Calculated properties

Task: estimate the DFT-HSE06 result for AgAu2O4 (I4_1/a).
Answer: computed least direct gap 1.53 eV